Relaxed structures from a DFT study of Ni at the Σ5 (210)[001] symmetric tilt grain boundary in fcc Al

They can include metastable forms and reference structures, such as a clean host or a free molecule. Learned potentials proposed many of the starting structures, and made any amorphous part.

A periodic cell (Al159Ni), relaxed in r2SCAN with the first 25 atoms held:
160
Lattice="9.9866 4.4662 0 0 8.9323 0 0 0 29.5646" pbc="T T T"
Al 1.997 0.936 0
Al 0 5.402 0
Al 3.995 5.402 0
Al 7.989 5.402 0
Al 5.992 9.868 0
Al 1.997 3.582 1.27
Al 5.992 3.583 1.27
Al 0 8.049 1.27
Al 3.995 8.049 1.27
Al 7.989 8.049 1.27
Al 0 1.785 1.966
Al 1.997 6.252 1.966
Al 5.992 6.252 1.966
Al 3.995 10.718 1.966
Al 7.989 10.718 1.966
Al 0 1.785 27.598
Al 1.997 6.252 27.598
Al 5.992 6.252 27.598
Al 3.995 10.718 27.598
Al 7.989 10.718 27.598
Al 1.997 3.582 28.295
Al 5.992 3.583 28.295
Al 0 8.049 28.295
Al 3.995 8.049 28.295
Al 7.989 8.049 28.295
Al 0.001 4.458 2.911
Al 3.994 4.457 2.911
Al 7.987 4.455 2.913
Al 1.999 8.922 2.914
Al 5.993 8.922 2.912
Al 7.988 7.082 3.85
Al 1.994 2.618 3.85
Al 3.992 7.082 3.853
Al 5.992 11.545 3.853
Al 9.985 11.549 3.85
Al -0.001 0.823 4.707
Al 1.993 5.291 4.71
Al 5.989 5.289 4.71
Al 3.994 9.754 4.71
Al 7.989 9.758 4.712
Al 3.994 3.482 5.608
Al 1.999 7.943 5.618
Al 5.994 7.95 5.609
Al 9.986 7.951 5.608
Al 7.987 12.411 5.62
Al 2 1.661 6.5
Al 0.001 6.13 6.51
Al 3.995 6.133 6.513
Al 7.988 6.131 6.5
Al 5.992 10.597 6.514
Al 2.002 4.321 7.407
Al 5.985 4.324 7.412
Al 0.003 8.773 7.405
Al 4.006 8.789 7.412
Al 7.987 8.787 7.41
Al 0.002 2.509 8.275
Al 4.004 2.52 8.302
Al 2.011 6.97 8.328
Al 5.99 6.99 8.298
Al 7.983 11.434 8.331
Al 0.004 5.156 9.195
Al 3.98 5.163 9.233
Al 7.976 5.151 9.178
Al 2.018 9.614 9.179
Al 6.011 9.628 9.228
Al 2.006 3.335 10.105
Al 5.987 3.366 10.133
Al 0.007 7.786 10.101
Al 4.013 7.831 10.134
Al 7.993 7.8 10.104
Al 0.005 1.523 10.871
Al 5.973 6.058 10.95
Al 4.027 10.521 10.951
Al 8.019 10.464 11.048
Al 1.979 6 11.051
Al 0.004 4.101 11.849
Al 7.986 4.202 11.867
Al 2.013 8.666 11.868
Al 3.943 4.211 11.967
Al 6.052 8.674 11.962
Al 1.999 2.371 12.849
Al 8.002 6.841 12.844
Al 0.003 6.888 12.877
Al 3.911 6.911 12.911
Al 6.087 11.378 12.914
Al 0.008 0.609 13.422
Al 5.968 5.178 13.495
Al 4.034 9.64 13.492
Al 1.777 4.896 13.678
Al 8.214 9.361 13.671
Ni 0.007 2.954 14.213
Al 4.105 3.597 14.763
Al 7.964 3.706 14.81
Al 5.889 8.054 14.758
Al 2.038 8.164 14.809
Al 0.004 1.068 15.928
Al 6.033 5.619 16.028
Al 3.959 10.084 16.026
Al 7.951 10.237 16.049
Al 2.043 5.762 16.057
Al 1.756 3.079 16.177
Al 8.238 7.551 16.158
Al 5.971 2.93 16.786
Al 0.007 7.409 16.773
Al 4.029 7.393 16.784
Al 3.948 4.63 17.632
Al 0.003 4.724 17.646
Al 8.002 4.739 17.644
Al 6.048 9.096 17.622
Al 1.996 9.204 17.646
Al 0.002 2.058 18.494
Al 3.995 1.991 18.6
Al 2.009 6.497 18.645
Al 5.992 6.455 18.603
Al 7.986 10.967 18.639
Al 2.006 3.76 19.418
Al 7.989 8.225 19.419
Al 5.996 3.768 19.477
Al 4 8.234 19.475
Al 0.005 8.257 19.465
Al 1.989 1.082 20.336
Al 0.007 5.531 20.347
Al 8.006 5.547 20.333
Al 4.006 5.524 20.354
Al 5.992 9.993 20.353
Al 0.003 2.843 21.23
Al 3.998 2.84 21.252
Al 1.998 7.313 21.265
Al 5.994 7.305 21.255
Al 7.996 11.78 21.262
Al 1.998 4.598 22.136
Al 7.993 9.065 22.136
Al 0 0.143 22.151
Al 5.999 4.602 22.16
Al 3.989 9.068 22.157
Al 1.994 1.9 23.047
Al 7.993 6.367 23.047
Al 5.995 10.828 23.049
Al 3.993 6.36 23.051
Al 9.986 10.828 23.052
Al 3.99 3.672 23.95
Al 9.984 8.139 23.946
Al 7.987 3.674 23.957
Al 1.994 8.141 23.958
Al 5.99 8.138 23.952
Al 1.995 5.436 24.85
Al 5.988 5.438 24.853
Al 9.983 5.44 24.852
Al 3.993 9.905 24.852
Al 7.988 9.902 24.851
Al 1.996 2.721 25.71
Al 5.991 2.722 25.714
Al -0.001 7.186 25.713
Al 3.994 7.187 25.713
Al 7.99 7.187 25.709
Al 3.993 4.513 26.656
Al 7.988 4.515 26.655
Al 1.995 8.981 26.654
Al 5.992 8.978 26.654
Al 9.985 8.979 26.656

A slab (Al159), relaxed in r2SCAN with the first 25 atoms held:
159
Lattice="9.9866 4.4662 0 0 8.9323 0 0 0 40.95" pbc="T T F"
Al 3.992 1.817 18.054
Al 1.994 6.284 18.054
Al 5.989 6.284 18.054
Al 9.984 6.284 18.054
Al 7.987 10.75 18.054
Al 1.994 3.62 18.771
Al 5.989 3.62 18.771
Al 3.992 8.086 18.771
Al 7.987 8.086 18.771
Al 9.984 12.552 18.771
Al 1.994 0.985 20.053
Al 3.992 5.451 20.053
Al 7.987 5.451 20.053
Al 5.989 9.917 20.053
Al 9.984 9.917 20.053
Al 1.994 3.634 21.32
Al 5.989 3.634 21.32
Al 3.992 8.1 21.32
Al 7.987 8.1 21.32
Al 9.984 12.566 21.32
Al 3.992 1.834 22.014
Al 1.994 6.3 22.014
Al 5.989 6.3 22.014
Al 9.984 6.3 22.014
Al 7.987 10.767 22.014
Al 0.002 0.953 6.479
Al 2 5.42 6.481
Al 5.993 5.422 6.477
Al 3.995 9.885 6.479
Al 7.989 9.886 6.477
Al 2.001 2.746 7.157
Al 5.997 2.747 7.157
Al 0.005 7.213 7.157
Al 4 7.212 7.157
Al 7.994 7.213 7.155
Al 0 4.5 8.162
Al 3.996 4.501 8.163
Al 7.99 4.501 8.162
Al 1.998 8.966 8.163
Al 5.992 8.966 8.163
Al 0 1.833 9.059
Al 3.994 1.833 9.058
Al 1.998 6.298 9.06
Al 5.992 6.299 9.058
Al 7.99 10.765 9.056
Al 1.997 3.572 9.946
Al 5.992 3.572 9.945
Al -0.001 8.038 9.944
Al 3.994 8.037 9.945
Al 7.989 8.037 9.945
Al 0.001 5.354 10.844
Al 3.996 5.353 10.844
Al 7.99 5.353 10.843
Al 1.999 9.819 10.844
Al 5.994 9.819 10.843
Al 0.001 2.674 11.734
Al 3.997 2.675 11.734
Al 1.999 7.141 11.736
Al 5.993 7.141 11.735
Al 7.991 11.607 11.733
Al -0.001 -0.001 12.632
Al 1.997 4.466 12.633
Al 5.991 4.466 12.633
Al 3.994 8.932 12.632
Al 7.989 8.932 12.633
Al 1.994 1.796 13.538
Al 3.991 6.263 13.537
Al 7.986 6.263 13.537
Al 5.989 10.729 13.537
Al 9.983 10.729 13.537
Al 3.992 3.597 14.438
Al 7.986 3.597 14.436
Al 1.995 8.063 14.437
Al 5.989 8.063 14.438
Al 9.984 8.063 14.437
Al 1.995 5.391 15.328
Al 5.989 5.391 15.328
Al 9.984 5.391 15.327
Al 3.992 9.857 15.327
Al 7.987 9.858 15.328
Al 1.996 2.698 16.188
Al 5.991 2.699 16.187
Al 3.993 7.164 16.186
Al 7.988 7.165 16.186
Al 9.985 11.631 16.186
Al 3.992 4.517 17.131
Al 7.986 4.516 17.131
Al 1.994 8.982 17.13
Al 5.989 8.982 17.128
Al 9.983 8.982 17.128
Al 3.993 4.535 22.957
Al 7.985 4.532 22.958
Al 1.994 9 22.954
Al 5.99 8.998 22.956
Al 9.982 8.998 22.958
Al 1.997 2.711 23.895
Al 5.987 2.713 23.896
Al 3.994 7.179 23.894
Al 7.984 7.177 23.895
Al 9.984 11.643 23.899
Al 1.992 5.409 24.753
Al 5.984 5.405 24.752
Al 9.98 5.407 24.752
Al 3.988 9.872 24.756
Al 7.983 9.873 24.755
Al 7.986 3.614 25.645
Al 1.99 8.083 25.644
Al 9.983 8.083 25.65
Al 3.986 3.614 25.654
Al 5.99 8.082 25.654
Al 1.992 1.814 26.546
Al 3.993 6.281 26.543
Al 7.989 6.279 26.545
Al 5.989 10.746 26.539
Al 9.985 10.74 26.551
Al 1.988 4.483 27.446
Al 5.987 4.486 27.432
Al 9.981 4.489 27.438
Al 3.986 8.951 27.434
Al 7.989 8.952 27.449
Al 3.986 2.686 28.347
Al 1.987 7.156 28.332
Al 5.992 7.156 28.347
Al 7.99 11.62 28.331
Al 9.983 7.161 28.353
Al 1.991 0.899 29.229
Al 3.996 5.364 29.224
Al 7.985 5.367 29.231
Al 5.979 9.831 29.221
Al 9.982 9.813 29.271
Al 1.99 3.577 30.147
Al 5.987 3.567 30.116
Al 3.988 8.032 30.115
Al 7.988 8.04 30.147
Al 9.982 12.508 30.121
Al 3.964 1.794 31.036
Al 1.981 6.262 31.007
Al 6.006 6.262 31.036
Al 9.979 6.268 31.032
Al 7.988 10.729 31.009
Al 4.002 4.52 31.881
Al 7.975 4.506 31.892
Al 1.994 8.97 31.896
Al 5.966 8.982 31.883
Al 9.974 8.966 32.046
Al 5.958 2.723 32.78
Al 4.01 7.191 32.776
Al 9.977 11.628 32.818
Al 1.935 2.725 32.868
Al 8.033 7.192 32.872
Al 9.978 5.346 33.739
Al 2.053 5.446 33.712
Al 7.911 9.912 33.71
Al 5.996 5.437 33.807
Al 3.97 9.905 33.806
Al 3.979 3.645 34.476
Al 7.956 3.618 34.482
Al 2.016 8.079 34.479
Al 5.989 8.114 34.478

A slab (Al159Ni), relaxed in r2SCAN with the first 25 atoms held:
160
Lattice="9.9866 4.4662 0 0 8.9323 0 0 0 40.95" pbc="T T F"
Al 3.992 1.818 18.054
Al 1.994 6.284 18.054
Al 5.989 6.284 18.054
Al 9.984 6.283 18.054
Al 7.986 10.75 18.054
Al 1.994 3.62 18.771
Al 5.989 3.62 18.771
Al 3.992 8.086 18.771
Al 7.986 8.086 18.771
Al 9.984 12.552 18.771
Al 1.994 0.985 20.053
Al 3.992 5.451 20.053
Al 7.986 5.451 20.053
Al 5.989 9.917 20.053
Al 9.984 9.917 20.053
Al 1.994 3.634 21.32
Al 5.989 3.634 21.32
Al 3.992 8.1 21.32
Al 7.986 8.1 21.32
Al 9.984 12.566 21.32
Al 3.992 1.835 22.014
Al 1.994 6.3 22.014
Al 5.989 6.3 22.014
Al 9.984 6.3 22.014
Al 7.986 10.767 22.014
Al 0.004 0.955 6.478
Al 2.002 5.421 6.478
Al 5.997 5.422 6.478
Al 3.998 9.887 6.477
Al 7.993 9.888 6.479
Al 2.004 2.748 7.155
Al 5.999 2.748 7.156
Al 0.008 7.215 7.156
Al 4.001 7.214 7.155
Al 7.996 7.215 7.156
Al 0.003 4.502 8.162
Al 3.998 4.502 8.162
Al 7.992 4.502 8.163
Al 2.001 8.968 8.162
Al 5.994 8.968 8.162
Al 0.003 1.835 9.057
Al 3.997 1.834 9.057
Al 2.001 6.3 9.057
Al 5.994 6.301 9.057
Al 7.992 10.766 9.058
Al 1.999 3.573 9.944
Al 5.994 3.573 9.944
Al 0.002 8.039 9.944
Al 3.996 8.039 9.943
Al 7.991 8.04 9.944
Al 0.003 5.355 10.843
Al 3.998 5.355 10.842
Al 7.993 5.354 10.843
Al 2.001 9.821 10.843
Al 5.995 9.821 10.843
Al 0.003 2.676 11.734
Al 3.998 2.676 11.733
Al 2.001 7.142 11.734
Al 5.995 7.143 11.734
Al 7.993 11.608 11.735
Al 0 0.001 12.632
Al 1.999 4.467 12.632
Al 5.992 4.467 12.631
Al 3.995 8.933 12.631
Al 7.99 8.933 12.632
Al 1.995 1.797 13.537
Al 3.993 6.264 13.536
Al 7.987 6.263 13.537
Al 5.989 10.73 13.537
Al 9.985 10.729 13.537
Al 3.993 3.598 14.436
Al 7.987 3.598 14.436
Al 1.996 8.064 14.436
Al 5.99 8.064 14.437
Al 9.985 8.064 14.436
Al 1.995 5.392 15.327
Al 5.99 5.393 15.328
Al 9.985 5.392 15.327
Al 3.993 9.858 15.327
Al 7.987 9.858 15.327
Al 1.996 2.699 16.187
Al 5.991 2.699 16.186
Al 3.994 7.165 16.186
Al 7.988 7.165 16.186
Al 9.985 11.631 16.186
Al 3.992 4.517 17.129
Al 7.987 4.516 17.128
Al 1.994 8.982 17.128
Al 5.989 8.983 17.129
Al 9.983 8.982 17.128
Al 5.987 8.999 22.948
Al 3.993 4.532 22.95
Al 7.984 4.53 22.956
Al 1.995 8.995 22.956
Al 9.983 8.998 22.955
Al 1.994 2.709 23.89
Al 5.985 2.711 23.893
Al 3.994 7.176 23.893
Al 7.984 7.175 23.889
Al 9.982 11.64 23.895
Al 5.978 5.406 24.749
Al 9.977 5.403 24.744
Al 3.99 9.874 24.748
Al 1.992 5.403 24.751
Al 7.977 9.872 24.751
Al 3.99 3.615 25.648
Al 7.978 3.612 25.649
Al 1.993 8.077 25.649
Al 5.984 8.081 25.646
Al 9.979 8.08 25.635
Al 1.996 1.808 26.535
Al 7.981 6.274 26.535
Al 9.982 10.74 26.542
Al 3.984 6.273 26.55
Al 5.992 10.739 26.55
Al 5.986 4.481 27.441
Al 9.978 4.487 27.429
Al 7.991 8.95 27.448
Al 3.985 8.95 27.439
Al 1.979 4.481 27.451
Al 3.987 2.691 28.338
Al 5.99 7.155 28.341
Al 9.979 7.151 28.306
Al 1.977 7.15 28.353
Al 7.993 11.617 28.351
Al 1.977 0.923 29.229
Al 3.984 5.361 29.232
Al 7.994 5.393 29.232
Al 5.984 9.825 29.235
Al 9.98 9.819 29.262
Al 1.951 3.606 30.13
Al 6.005 3.572 30.115
Al 3.967 8.042 30.113
Al 8.023 8.075 30.122
Al 9.978 12.544 30.103
Al 3.963 1.814 31.012
Al 1.938 6.208 31.015
Al 6.001 6.278 31.011
Al 9.978 6.373 31.045
Al 8.027 10.67 31.025
Ni 0.001 4.538 31.729
Al 4.019 4.525 31.885
Al 8.012 4.532 31.893
Al 1.95 8.996 31.888
Al 5.945 8.996 31.885
Al 1.971 2.781 32.745
Al 9.971 11.561 32.726
Al 6.006 2.715 32.775
Al 3.956 7.181 32.768
Al 7.994 7.253 32.753
Al 1.945 5.4 33.72
Al 8.012 9.873 33.736
Al 6.002 5.424 33.788
Al 9.975 5.446 33.794
Al 3.955 9.891 33.785
Al 9.977 8.137 34.312
Al 8.039 3.598 34.448
Al 1.924 8.06 34.442
Al 3.992 3.633 34.453
Al 5.97 8.102 34.451

A slab (Al160Ni), relaxed in r2SCAN with the first 25 atoms held:
161
Lattice="9.9866 4.4662 0 0 8.9323 0 0 0 40.95" pbc="T T F"
Al 3.992 1.818 18.054
Al 1.994 6.284 18.054
Al 5.989 6.284 18.054
Al 9.984 6.283 18.054
Al 7.986 10.75 18.054
Al 1.994 3.62 18.771
Al 5.989 3.62 18.771
Al 3.992 8.086 18.771
Al 7.986 8.086 18.771
Al 9.984 12.552 18.771
Al 1.994 0.985 20.053
Al 3.992 5.451 20.053
Al 7.986 5.451 20.053
Al 5.989 9.917 20.053
Al 9.984 9.917 20.053
Al 1.994 3.634 21.32
Al 5.989 3.634 21.32
Al 3.992 8.1 21.32
Al 7.986 8.1 21.32
Al 9.984 12.566 21.32
Al 3.992 1.835 22.014
Al 1.994 6.3 22.014
Al 5.989 6.3 22.014
Al 9.984 6.3 22.014
Al 7.986 10.767 22.014
Al 0.003 0.952 6.477
Al 1.999 5.418 6.481
Al 5.994 5.42 6.48
Al 3.996 9.885 6.478
Al 7.99 9.885 6.481
Al 2.002 2.745 7.156
Al 5.996 2.746 7.157
Al 0.004 7.213 7.157
Al 3.999 7.213 7.157
Al 7.995 7.211 7.157
Al 0.001 4.499 8.163
Al 3.996 4.5 8.164
Al 7.99 4.5 8.163
Al 1.998 8.966 8.163
Al 5.992 8.966 8.163
Al 0.001 1.832 9.057
Al 3.995 1.832 9.058
Al 1.998 6.298 9.059
Al 5.993 6.298 9.059
Al 7.99 10.764 9.059
Al 1.997 3.571 9.945
Al 5.992 3.571 9.946
Al 0 8.038 9.945
Al 3.994 8.037 9.945
Al 7.989 8.037 9.945
Al 0.002 5.353 10.844
Al 3.997 5.353 10.845
Al 7.991 5.353 10.844
Al 1.999 9.819 10.844
Al 5.994 9.819 10.844
Al 0.002 2.674 11.734
Al 3.997 2.673 11.735
Al 1.999 7.141 11.734
Al 5.994 7.141 11.735
Al 7.991 11.607 11.734
Al 0 -0.001 12.633
Al 1.997 4.465 12.633
Al 5.991 4.466 12.633
Al 3.994 8.931 12.633
Al 7.989 8.931 12.633
Al 1.994 1.796 13.538
Al 3.991 6.263 13.538
Al 7.986 6.263 13.537
Al 5.989 10.728 13.538
Al 9.983 10.729 13.537
Al 3.992 3.596 14.438
Al 7.987 3.596 14.437
Al 1.995 8.063 14.437
Al 5.989 8.063 14.437
Al 9.984 8.063 14.437
Al 1.995 5.391 15.328
Al 5.989 5.39 15.328
Al 9.985 5.39 15.329
Al 3.992 9.857 15.328
Al 7.987 9.856 15.328
Al 1.996 2.699 16.187
Al 5.99 2.698 16.187
Al 3.993 7.164 16.187
Al 7.988 7.165 16.187
Al 9.985 11.63 16.187
Al 3.992 4.516 17.129
Al 7.986 4.516 17.13
Al 1.995 8.982 17.13
Al 5.988 8.982 17.129
Al 9.983 8.982 17.129
Al 3.991 4.531 22.957
Al 7.989 4.535 22.958
Al 1.994 9 22.958
Al 5.987 9.001 22.956
Al 9.982 8.998 22.956
Al 1.995 2.712 23.897
Al 5.989 2.713 23.893
Al 3.994 7.179 23.895
Al 7.985 7.18 23.893
Al 9.981 11.645 23.894
Al 1.99 5.412 24.745
Al 5.985 5.408 24.757
Al 9.976 5.409 24.756
Al 3.988 9.874 24.757
Al 7.981 9.873 24.756
Al 3.991 3.62 25.649
Al 1.992 8.083 25.644
Al 9.976 8.086 25.647
Al 7.98 3.618 25.655
Al 5.989 8.083 25.652
Al 1.994 1.814 26.547
Al 3.995 6.286 26.547
Al 7.984 6.281 26.546
Al 5.992 10.748 26.545
Al 9.98 10.751 26.547
Al 1.991 4.505 27.417
Al 5.981 4.489 27.45
Al 9.978 4.488 27.435
Al 3.99 8.953 27.433
Al 7.988 8.952 27.451
Al 3.993 2.695 28.335
Al 1.992 7.165 28.338
Al 9.978 7.163 28.336
Al 5.993 7.162 28.356
Al 7.979 11.628 28.357
Al 1.993 0.9 29.224
Al 4.002 5.373 29.249
Al 7.972 5.365 29.233
Al 5.997 9.831 29.233
Al 9.967 9.838 29.249
Al 1.991 3.616 30.049
Al 3.996 8.049 30.134
Al 9.973 12.514 30.132
Al 5.978 3.575 30.155
Al 7.992 8.041 30.155
Al 9.947 6.244 30.995
Al 1.986 6.285 31.016
Al 4.017 10.712 30.989
Al 5.993 6.267 31.069
Al 7.972 10.734 31.064
Al 7.936 4.51 31.931
Al 1.989 9.013 31.931
Al 6.026 8.975 31.93
Al 3.978 4.534 31.955
Al 9.984 9.001 31.959
Al 1.988 2.754 32.554
Al 3.993 7.218 32.801
Al 9.969 11.686 32.803
Al 5.934 2.706 32.871
Al 8.033 7.171 32.877
Al 9.862 5.368 33.847
Al 1.988 5.588 33.78
Al 4.102 9.831 33.835
Al 5.894 5.359 33.875
Al 8.056 9.829 33.87
Al 0.336 3.535 34.548
Al 3.649 3.535 34.544
Al 7.93 3.566 34.519
Al 6.032 8.029 34.517
Al 1.992 8.18 34.545
Ni 1.994 1.663 34.589

A slab (Al159Ni), relaxed in r2SCAN with the first 25 atoms held:
160
Lattice="9.9866 4.4662 0 0 8.9323 0 0 0 40.95" pbc="T T F"
Al 3.992 1.818 18.054
Al 1.994 6.284 18.054
Al 5.989 6.284 18.054
Al 9.984 6.283 18.054
Al 7.986 10.75 18.054
Al 1.994 3.62 18.771
Al 5.989 3.62 18.771
Al 3.992 8.086 18.771
Al 7.986 8.086 18.771
Al 9.984 12.552 18.771
Al 1.994 0.985 20.053
Al 3.992 5.451 20.053
Al 7.986 5.451 20.053
Al 5.989 9.917 20.053
Al 9.984 9.917 20.053
Al 1.994 3.634 21.32
Al 5.989 3.634 21.32
Al 3.992 8.1 21.32
Al 7.986 8.1 21.32
Al 9.984 12.566 21.32
Al 3.992 1.835 22.014
Al 1.994 6.3 22.014
Al 5.989 6.3 22.014
Al 9.984 6.3 22.014
Al 7.986 10.767 22.014
Al 0.007 0.955 6.477
Al 2.003 5.421 6.475
Al 5.999 5.422 6.476
Al 3.999 9.887 6.477
Al 7.994 9.887 6.478
Al 2.005 2.748 7.154
Al 6.001 2.748 7.155
Al 0.008 7.214 7.154
Al 4.003 7.215 7.154
Al 7.998 7.214 7.155
Al 0.005 4.502 8.161
Al 3.999 4.503 8.16
Al 7.994 4.502 8.161
Al 2.002 8.968 8.162
Al 5.996 8.968 8.162
Al 0.004 1.834 9.056
Al 3.998 1.835 9.056
Al 2.002 6.3 9.056
Al 5.996 6.3 9.056
Al 7.993 10.766 9.056
Al 2 3.573 9.943
Al 5.995 3.573 9.943
Al 0.003 8.039 9.943
Al 3.997 8.039 9.943
Al 7.992 8.039 9.943
Al 0.005 5.355 10.842
Al 3.999 5.355 10.842
Al 7.993 5.354 10.842
Al 2.001 9.821 10.842
Al 5.996 9.821 10.842
Al 0.004 2.676 11.732
Al 3.999 2.676 11.733
Al 2.002 7.143 11.733
Al 5.996 7.143 11.733
Al 7.993 11.609 11.733
Al 0.001 0.001 12.631
Al 1.998 4.467 12.632
Al 5.993 4.467 12.632
Al 3.995 8.933 12.631
Al 7.991 8.933 12.631
Al 1.995 1.797 13.536
Al 3.993 6.264 13.536
Al 7.988 6.264 13.536
Al 5.99 10.73 13.537
Al 9.984 10.73 13.537
Al 3.993 3.598 14.437
Al 7.988 3.598 14.437
Al 1.996 8.064 14.435
Al 5.991 8.064 14.435
Al 9.985 8.064 14.436
Al 1.996 5.392 15.327
Al 5.991 5.392 15.328
Al 9.985 5.392 15.327
Al 3.993 9.858 15.327
Al 7.988 9.857 15.327
Al 1.996 2.699 16.186
Al 5.992 2.699 16.187
Al -0.001 7.165 16.186
Al 3.993 7.165 16.185
Al 7.988 7.165 16.186
Al 3.993 4.517 17.129
Al 7.987 4.517 17.13
Al 1.995 8.982 17.127
Al 5.988 8.982 17.128
Al 9.983 8.982 17.129
Al 3.992 4.531 22.956
Al 7.985 4.533 22.955
Al 1.992 8.998 22.955
Al 5.988 8.998 22.954
Al 9.982 8.998 22.956
Al 1.992 2.711 23.895
Al 5.987 2.712 23.895
Al 3.994 7.177 23.893
Al 7.983 7.178 23.893
Al 9.977 11.643 23.894
Al 1.987 5.408 24.745
Al 9.973 5.406 24.748
Al 3.987 9.873 24.747
Al 5.985 5.406 24.757
Al 7.978 9.871 24.758
Al 1.989 8.079 25.635
Al 5.988 8.082 25.65
Al 3.99 3.615 25.653
Al 7.977 3.616 25.652
Al 9.975 8.081 25.652
Al 1.992 1.809 26.531
Al 3.991 6.279 26.545
Al 7.978 6.28 26.547
Al 5.99 10.746 26.548
Al 9.977 10.744 26.548
Al 1.988 4.491 27.433
Al 9.971 4.488 27.43
Al 3.993 8.955 27.43
Al 5.979 4.483 27.46
Al 7.983 8.95 27.462
Al 1.99 7.167 28.316
Al 3.989 2.688 28.353
Al 5.988 7.162 28.358
Al 9.977 7.155 28.351
Al 7.978 11.626 28.357
Al 1.989 0.901 29.201
Al 3.991 5.378 29.239
Al 7.975 5.37 29.247
Al 5.985 9.839 29.242
Al 9.971 9.845 29.239
Al 1.989 3.589 30.077
Al 3.982 8.085 30.124
Al 9.981 12.551 30.122
Al 5.977 3.569 30.156
Al 7.986 8.034 30.157
Al 1.982 6.333 30.98
Al 0.024 1.842 31.062
Al 3.947 1.837 31.062
Al 5.97 6.265 31.059
Al 7.986 10.731 31.056
Al 0.073 4.5 31.894
Al 3.896 4.5 31.895
Al 7.983 4.538 31.924
Al 5.971 9.004 31.922
Al 1.987 9.078 31.918
Ni 1.987 2.724 32.372
Al 0.005 7.207 32.777
Al 3.962 7.206 32.777
Al 5.958 2.709 32.861
Al 7.999 7.174 32.864
Al 0.055 0.949 33.787
Al 5.873 5.355 33.814
Al 1.982 5.501 33.753
Al 8.079 9.821 33.805
Al 3.911 9.886 33.779
Al 0.351 3.49 34.345
Al 3.63 3.497 34.355
Al 7.994 3.598 34.475
Al 1.987 8.098 34.504
Al 5.961 8.066 34.476
